Simulation summary

evGW@r²SCAN run on monoclinic BrPdS in C2/m, biaxial ε∥ = +3%, (001) plane finished: calculated band gap Eg = 1.92 eV
DFT (r2SCAN) run on orthorhombic Ba2OS3Ti in Immm, in the unit cell of Ba2HfOS3 finished: GH = 32.08 GPa, E_VRH = 79.40 GPa, Poisson's ratio (Hill) = 0.237, polycrystalline longitudinal elastic wave velocity vl = 4.668 km s⁻¹, transverse acoustic velocity vT in polycrystalline form = 2.739 km s⁻¹
hybrid DFT (HSE06) run on monoclinic AlAu8Zn2 in C2/m, biaxial ε∥ = -3%, (100) plane finished: calculated band gap Eg = 0.00 eV
DFT (PBEsol) run on orthorhombic Ga2Ru in Fddd, in the unit cell of FeGa2 (remark: doubtful: the gap is so narrow that the bands may be inverted) finished: electron band mass = 2.13 m₀